DFT results

When an O atom (bonded to 1 Ga and 2 Zn; to 1 Ga and 3 Zn without the defect; 1.45 Å from the defect) at interstitial H (charge -1; as a hydroxyl; nearest metals Zn at 2.2 Å, Zn at 2.4 Å, Zn at 2.5 Å, Zn at 2.6 Å and Zn at 2.7 Å) in amorphous gallium zinc oxide with an atomic Ga:Zn ratio of 1:2 is calculated with DFT (r2SCAN) (remark: such values missed their lab check; a learned potential made the glass; metals trap two of the electrons, and in HSE06 such forms are almost never as stable as charge +1; includes a lasting rearrangement of the glass), the NQCC C_Q for ¹⁷O is -3.99 MHz and the electric field gradient asymmetry parameter is 0.87.
We ran hybrid DFT (HSE06) on the silicon–lanthanum complex (SiHf–LaHf) in HfSiO4 (#141) (minimum-energy configuration at every charge state) (remark: not checked against measurements) and found that its lowest principal value of the defect elastic dipole, q = -1, Fermi energy at the valence-band maximum (expansion positive) is 0.0 eV, its intermediate principal value of the elastic dipole tensor (positive = expansive) for charge state -1, Fermi level at the VBM is 13.9 eV and its P_1 in the -1 charge state for E_F = E_v (elastic dipole principal values ordered P_1 ≥ P_2 ≥ P_3, positive for dilatation of the crystal) is 24.7 eV.
When MoCl4(ads) → MoCl3(ads) + Cl(ads) on Mo(321) at an O precoverage of 10.8 nm⁻² (surface cell area 1.11 nm²) is calculated with r2SCAN+rVV10//rev-vdW-DF2 (remark: the same calculation in rev-vdW-DF2 missed its lab check on clean surfaces' barriers; the layer rearranges into a higher form than its reference, and a lower one may exist), the transition-state energy relative to the gas-phase reactant is -3.12 eV and the transition-state energy relative to that on the clean surface, both referenced to the gas phase is 3.04 eV.
When an ordered monolayer of the amine C8H19N (R-NH2 → RNH2*, R = octyl) on bare Ti(0001) (3.85 molecules per nm², 2 per cell) is calculated with rev-vdW-DF2 (remark: this kind of calculation missed its lab check; r2SCAN+rVV10's magnetism here may be an artefact; without spin, though the layer may be magnetic), the film thickness from the topmost atom of the uncoated substrate to the topmost atom of the monolayer, ignoring hydrogen is 9.2 angstrom.
We ran DFT (PBEsol) on the band of the bend of SiH bonded to three Si (2 modes per cell) at the reacting site after the step Ge2H6(g) → Ge2H5* + H* (at two bonded surface atoms (bare Si and bare Si)) on Si(110) covered with hydrogen except at the reacting site (cell area 1.3 nm²) (remark: the product may have lower forms) and found that its harmonic band position averaged over modes with intensities as weights is 596 1/cm.
We ran hybrid DFT (HSE06) on an O vacancy with added H near the interface of amorphous ZrO2 on amorphous SiO2 (1.2 Å into the amorphous ZrO2 from interface 1) (remark: one site in one model; the passivant doesn't stay bonded at the defect; its depth differs with its charge) and found that its net spin moment, q = +3 is 0.00 Bohr magnetons, its nearest-neighbour distance of the H atom (H–O), q = +3 is 0.984 angstrom and its partial charge of the hydrogen atom from intrinsic atomic orbitals, charge state +3 is 0.39 e.
We ran DFT (r2SCAN) on an O atom (bonded to 4 Zn; 3.08 Å from the defect) at an O vacancy holding two H (charge 0; as two H on metals; the missing O was bonded to 1 Ga and 3 Zn; nearest metals Zn at 1.6 Å, Ga at 2.0 Å, Zn at 2.2 Å, Zn at 2.3 Å and Ga at 3.3 Å) in amorphous gallium zinc oxide with an atomic Ga:Zn ratio of 1:5 (remark: such values missed their lab check; a learned potential made the glass) and found that its NQCC C_Q for ¹⁷O is -1.92 MHz and its electric field gradient asymmetry parameter is 0.51.
We ran transition-state theory on HSE06-D3(BJ)//r2SCAN+rVV10 on the etch step (*O)3Si(NH2) + HF(g) → (*O)3SiF + NH3(g) (HF replacing NH2) on (101) α-cristobalite SiO2 bearing 4.9 NH2 groups per nm² (1.63 nm² surface cell) (remark: r2SCAN+rVV10 missed its lab check on barriers; the surface is metastable, as it has a lower form) and found that its log₁₀[r(1 Torr, 250 °C)/s⁻¹] for reaction from the gas phase (r per free site) is -1.4, its log₁₀[r(1 Torr, 600 °C)/s⁻¹] for reaction from the gas phase (r per free site) is 0.0, its log10 of the forward rate constant (s⁻¹) at 25 °C, starting from the adsorbed reactant is -4.3, its log10 of the forward rate constant (s⁻¹) at 250 °C, starting from the adsorbed reactant is 2.8 and its log10 of the forward rate constant (s⁻¹) at 600 °C, starting from the adsorbed reactant is 6.6.
When a Si vacancy near the SiO2/4H-SiC(11-20) interface (4H-SiC side of interface 1, depth 3.8 Å, site with 4 C neighbors) is calculated with hybrid DFT (HSE06) (remark: one site in one model; the defect moves or rebonds away from this site; this method missed its lab check), the Franck–Condon level for +2 → +1 above the valence band top of 4H-SiC is 1.51 eV, the relaxation energy after the vertical transition from charge +2 to +1 is 0.37 eV, the Franck–Condon level for +1 → +2 above the valence band top of 4H-SiC is 0.75 eV, the relaxation energy after the vertical transition from charge +1 to +2 is 0.38 eV and the mass-weighted distortion ΔQ (+2/+1) is 0.8 amu^½ Å.
We ran harmonic transition-state theory on rev-vdW-DF2 on Ni(CH2CHCH2)2* + H* → Ni(CH2CHCH2)* + CH3CHCH2* on Ni/Si-terminated NiSi(111) with 2.6 H·nm⁻² preadsorbed (surface cell area 1.16 nm²) (remark: this method missed its lab check on clean surfaces' barriers; the layer rearranges into a higher form than its reference, and a lower one may exist; may be too fast, as any rise to the separated fragments isn't counted) and found that its log10 of the forward rate constant in s⁻¹ at 200 °C, per site at unit coverages is 7.6, its log10 of the forward rate constant in s⁻¹ at 300 °C, per site at unit coverages is 8.7 and its log10 of the forward rate constant in s⁻¹ at 400 °C, per site at unit coverages is 9.4.
We ran r2SCAN molecular dynamics on the recoil ejection of Hf from the surface of rearranged form of bare monoclinic HfO2(001), then modified (added HCl: 0.9 per nm²) (kick along the outward normal to the Hf atom, which has 5 Hf-O and 1 Hf-Cl bonds to the surface and lies 1.97 Å below the highest atom, 1.06 nm² cell at 0 K, one trajectory after a recoil of 17.58 eV, the departing fragment being the kicked atoms with any ligands that hung on them, less any that have broken away) (remark: may be off, as the trajectory didn't conserve energy well) and found that its total on-site magnetic moment of the departing fragment's atoms at 112.3 fs is 0.00 Bohr magnetons, its total on-site magnetic moment of the departing fragment's atoms at 145.3 fs is 0.00 Bohr magnetons, its total on-site magnetic moment of the departing fragment's atoms at 182.8 fs is 0.00 Bohr magnetons and its total on-site magnetic moment of the departing fragment's atoms at 224.8 fs is 0.00 Bohr magnetons.
We ran r2SCAN on HSE06 geometries on the hydrogen–tantalum complex (H_i–Ta_Zr) in monoclinic ZrO2 (charge +1, spin 1/2, about C1 symmetry, nucleus: Ta with 7 O at 2.06 to 2.20 Å and 1 H at 2.36 Å, part of the defect and with the most spin) (remark: transition-metal guests' couplings missed their lab check; this charge is never the stable one; the orbital term is left out, and may be large; the isotropic part lacks core polarization; in a test radical the isotropic part was over 25% off the all-electron value) and found that its A_dip(¹⁸¹Ta) (A∥ = A_iso + 2A_dip) is -51.6 MHz.